DFT results

Ti2S (Pnma) was studied in r2SCAN, where its mean atoms-in-molecules (AIM) charge on Ti equals 0.88 e and its mean atoms-in-molecules (AIM) charge on S equals -1.75 e. BiCuF6 (R-3) was studied in r²SCAN+U, where its mean atoms-in-molecules (AIM) charge on Bi equals 2.36 e, its mean atoms-in-molecules (AIM) charge on Cu equals 1.77 e and its mean atoms-in-molecules (AIM) charge on F equals -0.69 e. Within r2SCAN, Sr3Al5 (P63/mmc) is found to have a mean atoms-in-molecules (AIM) charge on Sr of 1.25 e and a mean atoms-in-molecules (AIM) charge on Al of -0.75 e. Ba2MgIn4Al3 (P-4m2) was studied in r2SCAN, where its mean atoms-in-molecules (AIM) charge on Ba equals 1.21 e, its mean atoms-in-molecules (AIM) charge on Mg equals 1.39 e, its mean atoms-in-molecules (AIM) charge on In equals -1.12 e and its mean atoms-in-molecules (AIM) charge on Al equals 0.22 e.